{"formula": "a-In2O3", "case": "In atom (bonded to 6 O at 2.12 to 2.25 Å), quenched structure 1, no defects", "xc": "r²SCAN with semicore states", "remark": "such values missed their lab check, which had only other elements; a learned potential made the glass; the sign means little, as η is near 1", "indium-115 quadrupolar coupling C_Q [MHz]": 139}